* In8GaBi2(010) slab (space group Immm), 8.0 Å film: HSE06 (remark: doubtful) density of states within about 0.2 eV of the Fermi level 0.370 states/eV per atom
* WSnS4 (space group Pmmn), sheet, 3 layers: r²SCAN+rVV10 density of states within about 0.2 eV of the Fermi level 0.251 states/eV per atom
* BaSbAs(11-20) slab (space group P3m1), 9.6 Å film: PBEsol density of states within about 0.2 eV of the Fermi level 0.527 states/eV per atom
* Ag3Cu2(110) slab (space group P4mm), 4.0 Å film: r²SCAN+D3(BJ)+SOC (remark: doubtful) density of states within about 0.2 eV of the Fermi level 0.236 states/eV per atom
* V2ZnN(10-10) slab (space group P6_3/mmc), 12.4 Å film: r²SCAN density of states within about 0.2 eV of the Fermi level 0.590 states/eV per atom
* In2AlSb3(010) slab (space group Cmc2_1), 9.1 Å film: LDA (remark: doubtful) density of states within about 0.2 eV of the Fermi level 0.418 states/eV per atom
* BaCoSi2 (space group Pmmn), (100) surface, 9.7 Å film: vdW-DF3-opt1 density of states within about 0.2 eV of the Fermi level 0.819 states/eV per atom
* CeNiSb2(100) slab (space group P4/nmm), 13.0 Å film: HSE06 density of states within about 0.2 eV of the Fermi level 0.575 states/eV per atom
* RhNi4 (space group I4/mmm), (110) surface, 7.2 Å film: r²SCAN density of states within about 0.2 eV of the Fermi level 1.160 states/eV per atom, spin polarisation near the Fermi level -69.09 %, largest spin moment on one atom 1.081 μB
* L21 MnCu2In: PBEsol+SOC density of states within about 0.2 eV of the Fermi level 0.360 states/eV per atom, largest spin moment on one atom 3.628 μB, largest orbital moment on one atom, in size 0.009 μB
* CoGe(001) slab (space group Pnma), 6.0 Å film: r²SCAN+rVV10 density of states within about 0.2 eV of the Fermi level 0.674 states/eV per atom
* Mn3Fe2Co2(11-20) slab (space group R3m), 4.8 Å film: HSE06 density of states within about 0.2 eV of the Fermi level 0.174 states/eV per atom, spin polarisation near the Fermi level 32.38 %, largest spin moment on one atom 4.029 μB